formula & symmetry & method & result \\
\hline
CrPd$_{14}$Te (chromium palladium telluride) & P4/mmm, no. 123 & PBEsol & lattice constant a 5.531 Å; lattice constant c 7.752 Å \\
Sc$_{2}$N (scandium nitride) & R-3m, no. 166 & LDA & density of states within about 0.2 eV of the Fermi level 0.891 states/eV per atom \\